Zn3STe2 in P63mc was studied in GW (G0W0@PBEsol), where its calculated band gap E_g equals 1.19 eV.
Ge4TeSSe6 in P3m1 was studied in r2SCAN+rVV10, where its density of states within about 0.4 eV of the Fermi energy equals 0.282 states/eV per atom, its isotropic shear modulus μ (Hill approximation) equals 15.70 GPa, its VRH-averaged elastic modulus E equals 41.03 GPa, its highest zone-center phonon frequency of the computed cell equals 311.6 1/cm and its Voigt-Reuss-Hill Poisson ratio ν_VRH equals 0.307.
Within r2SCAN, RuPt2Zn in I-4m2 is found to have a calculated density of 16.09 g cm⁻³, a mean nearest-neighbour distance of 2.712 Å, a unit-cell edge length a of 3.908 Å, a c-axis length of 7.522 Å and an average distance from the Ru site to its 12 nearest neighbors of 2.729 Å.
Within DD-r2SCANH, Sn2Ge2STe2Se in Pm is found to have a calculated band gap E_g of 0.81 eV.
Na3LiSr2O4 in Cm (-2% biaxial strain in the (100) plane) was studied in MACE-MPA-0+D3(BJ) (machine-learned potential), where its volume per atom equals 14.2 Å³ per atom.
Within r2SCAN, ScNbO4 (scandium niobate) in F-43m (lattice parameters set to AlNbO4 values) is found to have a static dielectric constant ε_0 of 5.9.
Within HSE06, Li2GeMoN4 in I-4 (+1% isotropic strain within the (001) plane) is found to have a calculated smallest valence-to-conduction band gap at the same k-point of 2.896 eV, a strain energy of 0.773 meV/atom and a mean in-plane normal stress in the tension-positive convention of 1.045 GPa.
Al4TeSeS2 in R3m (under 4 GPa) was studied in DD-r2SCANH, where its calculated smallest valence-to-conduction band gap at the same k-point equals 2.537 eV.
zincblende gallium(III) arsenide (-1% isotropic strain within the (110) plane) was studied in PBEsol+D3, where its strain energy equals 2.163 meV/atom and its mean in-plane normal stress in the tension-positive convention equals -1.547 GPa.
Within r2SCAN+D3(BJ), Al2S2IBr in Cm (+3.6% [010]/[100] shear strain) is found to have a calculated smallest valence-to-conduction band gap at the same k-point of 2.291 eV.
Within vdW-DF-C09, Rb4IrO4 in C2/m (on the lattice of Cs4IrO4) is found to have a largest single-site spin moment (m_max) of 1.559 Bohr magnetons.
Na2PtI6 in R-3 (+3% uniaxial strain along [11-20]) was studied in HSE06+D3(BJ) (remark: without LO-TO splitting), where its highest phonon wavenumber at q = 0 (without LO–TO splitting) equals 190 1/cm.
Within LDA, AuInSn in P42/mmc is found to have a density of states within about 0.2 eV of the Fermi energy of 0.331 states/eV per atom.
Within PBEsol, SbInSe2 in R3m (lattice parameters set to AlInSe2 values) (remark: without LO-TO splitting) is found to have a highest phonon wavenumber at q = 0 (without LO–TO splitting) of 186 1/cm.
Cd2CuInSe4 in Cm was studied in r2SCAN, where its volume per atom equals 26.7 Å³ per atom.
ZrNbMo in P3m1 was studied in PBEsol, where its Debye temperature from elastic constants equals 250.8 K.